{"compound": "ordered In0.6Al0.4N", "space_group": "I-4m2, No. 119", "method": "SCAN", "calculated smallest direct gap [eV]": 0.806, "measured": "In0.6Al0.4N (alloy, P63mc): optical gap = 2.3 eV (film, 298 K, apparent gap, high residual carrier concentration, optical transmittance)"}
{"compound": "Al3As2Sb", "space_group": "I-4m2, No. 119", "system": "+1.5% (110) biaxial strain", "method": "PET-OMat-S+D3(BJ) (machine-learned potential)", "volume [Å³ per atom]": 25.1}